Computed values

We ran r2SCAN+SOC on tellurium incorporated on the calcium sublattice (TeCa) in Ca2CuO3 (#71) (1 out of 10) (remark: doubtful: it includes the strain energy of another functional's geometry) and found that its energy of substitution is 6.54 eV.
We ran HSE06 hybrid DFT on the (110) surface of VNiGa (I4mm) (3.8 Å film) and found that its work function φ is 4.50 eV.
We ran HSE06 hybrid DFT on the (11-20) RuCo2PtAl4 surface (#166) (film 8.3 angstroms in thickness) (remark: doubtful: it includes the strain energy of another functional's geometry) and found that its surface energy σ is 2.17 J/m^2.
When a sheet of WMoS3Se (P2/m) (2 layers) is calculated with HSE06+D3 (remark: doubtful), the electron effective mass m* is 0.45 m₀.
When In3GaNAs3 (#8) is calculated with r2SCAN meta-GGA, the cell volume per atom is 23.4 Å^3/atom.
When a neutral V vacancy in V3FeGaSe8 (R3m) (26-atom cell, from the pure elements) is calculated with OFR2 (remark: doubtful: it includes the strain energy of another functional's geometry), the defect formation energy is 3.54 eV.
We ran HSE06 hybrid DFT on the (010) Ba2Zn2Al surface (#12) (film 7.4 angstroms in thickness) (remark: doubtful: it includes the strain energy of another functional's geometry) and found that its surface energy σ is 0.49 J/m^2.
When VNbO4 (#51) is calculated with DFT-LDA, the magnetization M is 0.31 μ_B/atom.